Computed values

Compound  Symmetry  Functional  Remark  Result
hexagonal ordered Ba0.5Sr0.5In2  P-6m2, no. 187  r2SCAN  -  In–In nearest-neighbor distance 3.05 Å; Sr–In nearest-neighbor distance 3.37 Å; Ba–In nearest-neighbor distance 3.45 Å
triclinic Cu2Mn3Sn(PO4)6  P1, no. 1  r2SCAN+U  -  Bader partial charge averaged over Cu sites 1.36 e; Bader partial charge averaged over Mn sites 2.04 e; Bader partial charge averaged over Sn sites 2.75 e; Bader partial charge averaged over P sites 3.90 e; Bader partial charge averaged over O sites -1.46 e
trigonal LaMgAu2Al2  P-3m1, no. 164  r2SCAN  -  principal EFG component Vzz at the La site -4.61 ×10²¹ V/m²; EFG asymmetry (La) 0.00; magnitude of CQ(La) 22.9 MHz; highest La NQR frequency 4.92 MHz; principal EFG component Vzz at the Mg site 0.14 ×10²¹ V/m²; EFG asymmetry (Mg) 0.00
cubic LiPtIn2  Fm-3m, no. 225  r2SCAN  metallic, and in good metals electrons carry most of the heat  electronic thermal conductivity LσT at 300 K (Wiedemann–Franz) 81 W/m-K; K/G 3.00; longitudinal wave speed cL 3.77 km/s; shear wave velocity 1.81 km/s; vm 2.03 km/s; θD 233 K; κL,min 0.61 W/m-K
orthorhombic FeRh2  Cmmm, no. 65  r2SCAN  -  N(EF) 0.92 per eV per atom
tetragonal Ti2Zn3  P4/m, no. 83  r2SCAN  -  Ti–Zn nearest-neighbor distance 2.75 Å
orthorhombic La2HfO5  Cmcm, no. 63  r2SCAN  -  magnitude of CQ(Hf) 1584 MHz; highest Hf NQR frequency 307 MHz
tetragonal ScTiGa2  P4/mmm, no. 123  r2SCAN  -  Drude plasma frequency 4.34 eV; rms band velocity at the Fermi level 4.32 ×10⁵ m/s; electrical resistivity times electron MFP 12.1 ×10⁻¹⁶ Ω m²; lowest plasma frequency ωp 3.82 eV; maximum Drude plasma frequency 4.58 eV; product of resistivity and electron mean free path along the most favourable axis 10.5 ×10⁻¹⁶ Ω m²
hexagonal CaMn2Ga9  P6/mmm, no. 191  r2SCAN  -  magnitude of CQ(Mn) 27.2 MHz; highest Mn NQR frequency 8.16 MHz
monoclinic Zr2VPd4As4  Pm, no. 6  r2SCAN  -  Zr 4d orbital occupancy per atom 3.0; centre of gravity of the occupied Zr 4d states with respect to the Fermi energy -2.86 eV; V 3d orbital occupancy per atom 3.9; centre of gravity of the occupied V 3d states with respect to the Fermi energy -1.74 eV; Pd 4d orbital occupancy per atom 9.2; centre of gravity of the occupied Pd 4d states with respect to the Fermi energy -3.66 eV
tetragonal SrAu3Si  P4/nmm, no. 129  r2SCAN  -  calculated E_gap 0.00 eV
monoclinic Ta2V4Au3C3  C2/c, no. 15  r2SCAN  -  average volume per atom 13.2 Å^3/atom